First-principles data

| Formula | Symmetry | Method | Result | measured |
|---|---|---|---|---|
| Au3TlSi | Pm-3m | DFT (r2SCAN) | calculated density 12.00 g cm⁻³; cohesive energy 3.36 eV per atom; density of states at the Fermi level 0.135 per eV per atom | - |
| Tl2CaS2 | R-3m | r2SCAN+rVV10 | calculated density 6.22 g cm⁻³; cohesive energy 3.85 eV per atom | - |
| CaCu2Si2 | I4/mmm | DFT (r2SCAN) | calculated density 4.63 g cm⁻³; decomposition energy (negative if stable) -35 meV per atom; cohesive energy 4.28 eV per atom; density of states at the Fermi level 0.29 per eV per atom | - |
| ZnNbN2 | R3m | DFT (r2SCAN) | calculated density 6.88 g cm⁻³; decomposition energy (negative if stable) 141 meV per atom | - |
| WRhPt | Pnma | DFT (r2SCAN) | calculated density 18.11 g cm⁻³; decomposition energy (negative if stable) -13 meV per atom; cohesive energy 6.67 eV per atom; density of states at the Fermi level 0.51 per eV per atom | - |
| Ra3Ga3NbSi2O14 | P321 | DFT (r2SCAN) | calculated density 6.13 g cm⁻³; decomposition energy (negative if stable) -15 meV per atom; cohesive energy 5.80 eV per atom | - |
| TlCuSnS3 | Cmcm | DFT (r2SCAN) | calculated density 6.05 g cm⁻³; decomposition energy (negative if stable) 65 meV per atom; cohesive energy 3.43 eV per atom; density of states at the Fermi level 0.25 per eV per atom | - |
| NaPOS2 | P21 | r2SCAN+rVV10 | calculated density 2.12 g cm⁻³; decomposition energy (negative if stable) 42 meV per atom; cohesive energy 3.97 eV per atom | - |
| NaLi5As2 | P4/nmm | DFT (r2SCAN) | calculated density 2.81 g cm⁻³; cohesive energy 2.58 eV per atom | - |
| Pr2Sc2As2O3 | I4/mmm | DFT (r2SCAN) | calculated density 5.64 g cm⁻³; density of states at the Fermi level 0.066 per eV per atom | - |
| UV2O8 | Pnma | r2SCAN+rVV10 | calculated density 4.82 g cm⁻³; decomposition energy (negative if stable) -10 meV per atom; cohesive energy 6.29 eV per atom | density = 4.43 g/cm³ (orthorhombic, experimental density) |
| BaSrI2F2 | P4mm | rev-vdW-DF2 | calculated density 5.24 g cm⁻³ | - |